First-principles data

[PBEsol] Si: the Si(001) surface with 1 Ge, 1 P and 3 H added, structure 993d68: energy relative to the starting structure = -0.47 eV